First-principles data

compound & system & method & remark & closest Ag···Ag contact within the cluster [angstrom] & nearest-neighbor distance to a surface O atom [angstrom] & cluster net charge from Bader analysis [e] & net spin magnetization of the cluster by Hirshfeld partitioning [μ_B] & cluster–support adhesion energy, E_adh (gas-phase cluster fixed in the adsorbed geometry as reference, positive for binding) [eV] \\
\hline
Ag_4 on TiN(111) with the next N plane completely substituted by O & lowest flat-lying form & r2SCAN+rVV10 & an idealized termination & 2.69 & 2.41 & 1.34 & 0.0 & 2.30 \\